Computed values

When the F interstitial next to a N substitutional in diamond cubic Si (No. 227) (charge 0, C1 but nearly Cs symmetry, local vibrational mode: the 3rd highest of 3) is calculated with HSE06 at r2SCAN's lattice, the ω_harm (64-site cell, 1 k-point) is 677 cm^-1. We ran r2SCAN+rVV10 on the reaction N-H* + WCl5 → N-WCl4* + HCl (first ligand exchange) on β-Si3N4(0001) with 6.0 NH2 and 6.0 NH per nm² (1.50 nm² cell) (remark: not checked against measurements; other bonds change too) and found that its energy change on going from the separated reactants to the separated products is -1.68 eV. We ran PBE0-D3(BJ)/SMD//B3LYP-D4 with no outer waters on the reaction of [B(OH)3] with H3PO4 in water to give [B(H2PO4)(OH)2] and H2O (ligand, in any protonation state: phosphate) (remark: not checked against measurements, and ωB97M-V/SMD's mean absolute error on binding constants is 8.1 log units) and found that its common logarithm of the reaction equilibrium constant at 25 °C is -2.6. We ran r2SCAN+rVV10 on the etch step *W + *OH + HCl(g) → *W-Cl + H2O(g) (HCl turning OH into H2O; once the site has reacted with 1 HCl) on W(110), with half a layer of O in threefold hollows (2×1) (1.13 nm² cell) (remark: not checked against measurements; a better way to the gas may need less; a lower path may exist) and found that its highest overall barrier between any state and a later state, with the desorption step counted is 0.74 eV. We ran r2SCAN meta-GGA on Ru at the Σ17 (530)[001] symmetric tilt grain boundary in bcc Mo (substituting for Mo 3.0 Å from the boundary plane, one solute atom per 0.87 nm²) (remark: this method missed its lab check) and found that its E_seg vs. substitutional solute in bulk Mo (E_seg < 0: segregation favored) is -0.37 eV. We ran RPBE//rev-vdW-DF2 on Co(cyclo[CCHCHCHCH]) adsorbed on Co/Si-terminated CoSi2(110) (remark: the same calculation in rev-vdW-DF2 missed its lab check) and found that its formation energy, ΔE_form, using solid Co, CH4 gas and H2 gas as references is 6.02 eV. We ran r2SCAN+rVV10 on a proton bound to O at the 180° domain wall on (100) in tetragonal PbTiO3 (with a and b clamped to SrTiO3, charge +1, defect at (0.5, 0, 0.5) of the non-polar parent's cell, one defect per 65 Å² of wall) and found that its distance from H to its nearest bonded neighbor at the lowest-energy domain-wall site is 0.97 angstrom, its Bader atomic charge of H in the minimum-energy configuration at the domain wall is 0.56 e, its distance from H to its nearest bonded neighbor in the preferred domain is 0.97 angstrom and its q_Bader(H) in the preferred domain is 0.54 e. We ran scalar-relativistic CCSD(T) on the nickel–hafnium neutral-atom pair in isolation (lowest electronic state found, head-on collision, by centre-of-mass energy) (remark: not checked against measurements; lacks spin-orbit coupling, which matters here; less sure, as one determinant describes the pair poorly) and found that its minimum interatomic separation R_min in a collision at 3 eV is 1.599 angstrom and its minimum interatomic separation R_min in a collision at 10 eV is 1.450 angstrom. When wurtzite Al0.75Sc0.25N with 8.33% Y on the cation sublattice (stress-free, one quasi-random Al32Sc12Y4N48 cell, single domain) is calculated with r2SCAN+rVV10 (remark: not checked against measurements), the stiffness tensor element c11 is 292 GPa, the stiffness tensor element c12 is 150 GPa, the stiffness tensor element c13 is 129 GPa, the stiffness tensor element c33 is 224 GPa and the stiffness tensor element c44 is 96 GPa. When the H interstitial in monoclinic HfO2 (charge 0, spin 1/2, about C1 symmetry, nucleus: O with 4 Hf at 2.14 to 2.26 Å, 2.47 Å from the atom with the most spin) is calculated with DD-PBE0 on HSE06 geometries (remark: this charge is never the stable one; the sign means little, as η is near 1), the ¹⁷O quadrupolar coupling constant C_Q is 0.67 MHz. When SiN(CH3)2* -> N(CH3)2* + Si* on NbSi2(10-12) with Si termination is calculated with harmonic transition-state theory on rev-vdW-DF2 (remark: this method missed its lab check on barriers; a lower path, on which other bonds change too, may exist), the log10(k_1/s⁻¹), forward step, T = 200 °C is 3.5, the log10(k_1/s⁻¹), forward step, T = 300 °C is 5.0, the log10(k_1/s⁻¹), forward step, T = 400 °C is 6.0 and the 300 °C reverse rate constant per site at unit coverages, log10(k/s⁻¹) is 5.5. When a film of tantalum-terminated, (111)-oriented rock-salt TaN, 11 atomic planes thick, between two (110) faces of C11b-phase MoSi2 (listed from the bottom up, matched at 3:7:3 surface cells, strained by up to 3.3%, each crystal's close-packed rows turned from the last one's by 19° then 19°) is calculated with r2SCAN meta-GGA (remark: an idealized interface; a lower structure may exist), the interlayer spacing at the TaN/top MoSi2 interface is 2.33 angstrom, the shortest N–Si interatomic distance at the upper MoSi2/TaN interface is 3.67 angstrom, the shortest N–Mo interatomic distance at the upper MoSi2/TaN interface is 3.76 angstrom, the shortest Ta–Si interatomic distance at the upper MoSi2/TaN interface is 2.48 angstrom and the shortest Ta–Mo interatomic distance at the upper MoSi2/TaN interface is 2.65 angstrom. When W on Ru's site in amorphous Ru37Ta37N26 (mean over sites) is calculated with r2SCAN meta-GGA (remark: not checked against measurements; a learned potential made the glass; only 2 sites gave a value; sites were chosen for an easy hop of the host's atom), the vacancy binding energy, E_b, with a neighbouring Ru vacancy (positive if attractive) is 0.20 eV, the vacancy-mediated migration barrier into an adjacent Ru vacancy is 1.15 eV and the ΔQ relative to Ru self-diffusion (ΔE_m − E_b, vacancy mechanism, E_b > 0 for attraction) is -0.51 eV. When wurtzite AlN with 8.33% Nd on the cation sublattice (stress-free, one quasi-random Al44Nd4N48 cell, lowest unconstrained path found for polarization reversal in 48 formula units) is calculated with r2SCAN+rVV10 (remark: 4f levels left out), the volume per cation at the transition state is 22.60 Å³, the c/a (TS) is 1.632 and the theoretical band gap E_g (at the transition state) is 3.57 eV. We ran PBEsol (partly with r2SCAN force constants) + T-matrix and Boltzmann transport on Mg-site Ca in B1 MgO (neutral) (remark: the same calculation in r2SCAN missed its lab check) and found that its phononic thermal conductivity at 300 K with 1 × 10¹⁷ defects per cubic centimeter is 54.2 W m-1 K-1, its phonon heat conductivity for 1 × 10¹⁸ defects per cubic centimetre at 300 K is 54.1 W m-1 K-1, its lattice thermal conductivity (LTC) with 1 × 10^19 defects/cm^3 at T = 300 K is 53.4 W m-1 K-1, its lattice thermal conductivity κ_L (300 K, 1e20 defects/cm³) is 48.0 W m-1 K-1 and its lattice part of the thermal conductivity at 300 K with 1 × 10²¹ defects per cm³ is 31.7 W m-1 K-1. When H2 adsorbed on a full inhibitor layer of 3-hexyne (bound by hexyne + H* → C6H11*; 2.7 per nm²) on amorphous TiO2 surface with an OH density of 4.1 nm⁻² (1.46 nm² cell) is calculated with r2SCAN+rVV10 (remark: this method missed its lab check on layers' densities and losses; one patch of a glass that a learned potential made), the molecular E_ads, negative for exothermic adsorption is -0.07 eV. We ran r2SCAN on r2SCAN+rVV10 geometries on the reaction Al-O + H2 → Al-H + H-O of one molecule with one Al-O bond in glassy Al2O3 (at one 1.83 Å bond picked as typical, with the attacked Al bonded to 5 O, and the leaving O to 3 Al at angles of 98° and 107° to the bond) (remark: barely checked against measurements; a learned potential made the glass; probably about 0.2 eV too low, to judge by coupled cluster on molecules; the search is unsure in glasses with a metal; includes the molecule's move from another atom, where it may react more easily) and found that its E_a (from the molecule's lowest state next to the bond) is 1.46 eV. When the electron-induced loss of a singly charged oxygen cation from gas-phase PbOF leaving neutral PbF and 2 free electrons is calculated with B2GP-PLYP-D3(BJ)//ωB97X-D3(BJ) (remark: not checked against measurements), the thermochemical onset at 0 K is 16.29 eV. We ran rev-vdW-DF2 on the surface reaction Si2H6* + F* → SiH3SiH2* + HF* on the Si-terminated TaSi2(10-12) surface (remark: not checked against measurements; an adsorbate has partly split) and found that its reaction energy E_rxn, non-interacting separate adsorbates is 0.88 eV. We ran RPBE on rescaled r2SCAN geometries on an isolated 0.68 nm thick (110) slab of MoSi2 (No. 139) (3 atomic layers, with 5.6 F atoms/nm² adsorbed in an ordered layer on the top face, 300 K, current along [1-1-1]) (remark: not checked against measurements) and found that its ballistic conductance per unit width is 4.60 G₀/nm, its ballistic electrical conductance divided by cross-section area is 0.520 ×10¹⁵ S/m², its (G_bal/A)/(G_bal/A)_bulk is 3.58, its bulk-normalized conductivity (CRTA, same τ as bulk) is 2.10 and its ballistic conductance ratio G/G_clean (same crystallographic direction) is 0.859. When a 5-layer stack of MoS2 in AbA BcB CbC BcB CbC stacking (sites lettered from the bottom, anions in capitals) is calculated with r2SCAN+rVV10 (remark: not checked against measurements), the conduction band minimum at K relative to the top vacuum level is -4.439 eV, the layer 1 character of the conduction-band minimum (bottom layer = 1) is 100 %, the layer 2 character of the conduction-band minimum (bottom layer = 1) is 0.00 %, the layer 3 character of the conduction-band minimum (bottom layer = 1) is 0.00 %, the layer 4 character of the conduction-band minimum (bottom layer = 1) is 0.00 % and the layer 5 character of the conduction-band minimum (bottom layer = 1) is 0.00 %. We ran scalar-relativistic r2SCAN on the gallium–cesium neutral-atom pair in isolation (lowest electronic state found, relative to the separate atoms) (remark: not checked against measurements) and found that its V(r = 0.3 Å) is 10065.0 eV, its V(r = 0.35 Å) is 6804.3 eV, its V(r = 0.4 Å) is 4766.9 eV, its V(r = 0.45 Å) is 3349.5 eV, its V(r = 0.5 Å) is 2414.9 eV and its V(r = 0.6 Å) is 1356.1 eV. We ran r2SCAN meta-GGA on the polar o-phase of HfO2 (Pca2_1) with Si substituting 6.25% of the cations and 1.56% of the O sites left vacant without charge compensation (stress-free, one quasi-random Hf30Si2O63 cell, single domain, axis 1 the long one and 3 along the polarization as counted from fluorite) (remark: not checked against measurements) and found that its stiffness tensor element c44 is 89 GPa, its stiffness tensor element c55 is 53 GPa and its stiffness tensor element c66 is 106 GPa. We ran HSE06 (partly with r2SCAN force constants) + T-matrix and Boltzmann transport on Ga-site Nb in wurtzite GaN (No. 186) (charge +2, no free-carrier scattering, averaged over directions) (remark: the same calculation in r2SCAN missed its lab check on dopants that give free carriers; the defect's scattering is probably a little low; from a small supercell, whose images affect the defect strongly) and found that its n_defect for a 10% reduction in κ_L at 300 K is 1.5e+19 cm^-3 and its n_defect for a 50% reduction in κ_L at 300 K is 2.3e+20 cm^-3.